DFT results

We ran optB88-vdW on the (111) surface of Nb (space group Im-3m) (6.7 Å film) (remark: doubtful: it includes the strain energy of another functional's geometry) and found that its surface energy γ is 2.55 J/m². In experiments on Nb (Im-3m), the mean surface energy is 2.1 J/m² (high temperature, near melting point).

When a (110) slab of FeCo (space group Pm3̄m) (thickness t = 5.9 Å) is calculated with PBEsol, the surface energy γ is 2.64 J/m².

We ran optB88-vdW on a (110) slab of PbAuNa (space group Fmmm) (thickness t = 4.9 Å) (remark: doubtful: it includes the strain energy of another functional's geometry) and found that its surface energy γ is 0.46 J/m².

When a (0001) slab of ZnIr₂Si₂ (space group P3̄m1) (thickness t = 5.5 Å) is calculated with WC (remark: doubtful: it includes the strain energy of another functional's geometry), the surface energy γ is 1.31 J/m².

When a (110) slab of PtReS₂Te₂ (space group Imm2) (thickness t = 10.2 Å) is calculated with PBEsol, the surface energy γ is 0.44 J/m².

When a (110) slab of CaV₂O₆ (calcium metavanadate) (space group C2/m) (thickness t = 10.3 Å) is calculated with PBEsol, the surface energy γ is 0.52 J/m².

We ran RPBE on the (10-10) surface of AuZn (space group P63/mmc) (10.2 Å film) (remark: doubtful: it includes the strain energy of another functional's geometry) and found that its surface energy γ is 0.39 J/m².

We ran AM05 on the (110) surface of InN (space group F-43m) (16.1 Å film) and found that its surface energy γ is 1.36 J/m².

We ran PBEsol on a (110) slab of SnAuNi₂ (space group Fm3̄m) (thickness t = 8.6 Å) and found that its surface energy γ is 1.24 J/m².

When a (010) slab of VCrP₂ (space group Imm2) (thickness t = 7.9 Å) is calculated with PBE (remark: doubtful), the surface energy γ is 2.56 J/m².

When a (001) slab of rock-salt scandium nitride (thickness t = 6.8 Å) is calculated with PBEsol (remark: doubtful: it includes the strain energy of another functional's geometry), the surface energy γ is 1.39 J/m².

When a (100) slab of Mg₃NP (space group Pnma) (thickness t = 5.9 Å) is calculated with PBE, the surface energy γ is 0.95 J/m².

When the (100) surface of VMoPt4 (space group C2/m) (12.6 Å film) is calculated with MACE-MPA-0 (machine-learned potential), the surface energy γ is 2.14 J/m².

We ran vdW-DF-cx on the (111) surface of Cu2O (space group Pn-3m) (7.3 Å film) (remark: doubtful: it includes the strain energy of another functional's geometry) and found that its surface energy γ is 1.04 J/m².

We ran PBEsol on a (110) slab of Pb₃S₂Se (space group I4/mmm) (thickness t = 9.1 Å) (remark: doubtful: it includes the strain energy of another functional's geometry) and found that its surface energy γ is 0.32 J/m².

When the (10-10) surface of Mg2ZnO3 (space group P-3m1) (10.3 Å film) is calculated with WC (remark: doubtful: it includes the strain energy of another functional's geometry), the surface energy γ is 2.78 J/m².

We ran MACE-MPA-0+D3(BJ) (machine-learned potential) on a (101̄0) slab of wurtzite gallium antimonide (space group P6₃mc) (thickness t = 3.8 Å) and found that its surface energy γ is 0.55 J/m².

When the (001) surface of rock-salt KCl (space group Fm-3m) (12.5 Å film) is calculated with r2SCAN (remark: doubtful: it includes the strain energy of another functional's geometry), the surface energy γ is 0.15 J/m². Experimentally, it has a surface energy of 0.11 J/m² ((001) face, extrapolated to 0 K, cleavage or contact angle).

We ran MACE-MPA-0 (machine-learned potential) on the (110) surface of CsCl-type CoSi (space group Pm-3m) (9.7 Å film) and found that its surface energy γ is 1.13 J/m².

When a (100) slab of NiRu₂Si₆ (space group Immm) (thickness t = 3.9 Å) is calculated with SevenNet-l3i5 (machine-learned potential), the surface energy γ is 1.50 J/m².

When a (010) slab of NiSi (nickel monosilicide) (space group Pmmn) (thickness t = 6.6 Å) is calculated with LDA (remark: doubtful: it includes the strain energy of another functional's geometry), the surface energy γ is 2.22 J/m².

When a (110) slab of AlGaInP₃ (space group C222₁) (thickness t = 5.3 Å) is calculated with r2SCAN, the surface energy γ is 0.97 J/m².

We ran PBEsol on a (110) slab of CuAu-type BiNa (thickness t = 14.4 Å) (remark: doubtful) and found that its surface energy γ is 0.35 J/m².

We ran PET-OMat-S (machine-learned potential) on a (001) slab of high-pressure cubic palladium(II) fluoride (thickness t = 5.3 Å) (remark: doubtful: the cells may differ in a second way, such as a distortion that only some of them made, so their differences needn't come from the stated change) and found that its surface energy γ is -0.11 J/m².